First-principles data

PET-OMat-S (machine-learned potential) predicts that diopside (CaMgO6Si2) (C2/c) ((001) biaxial strain, ε = +2%) has a total energy per atom referenced to zero strain of 5.224 meV/atom and an average of the two in-plane principal stresses (tension taken as positive) of 3.413 GPa.

GGA-PBEsol predicts that IrSi (P213) (ε_[001] = -0.5%, uniaxial) has a total energy per atom referenced to zero strain of 0.267 meV/atom and a uniaxial stress (tension positive) of -1.267 GPa.

PET-OMat-S (machine-learned potential) gives BaCuB2O5 (C2) (+1.5% biaxial strain in the (001) plane) a total energy per atom referenced to zero strain of 2.132 meV/atom and an average of the two in-plane principal stresses (tension taken as positive) of 1.678 GPa.

GGA-PBEsol gives BaHf2O6Sr (P4/mmm) (ε_[001] = +1%, uniaxial) a total energy per atom referenced to zero strain of 1.292 meV/atom and a uniaxial stress (tension positive) of 3.102 GPa.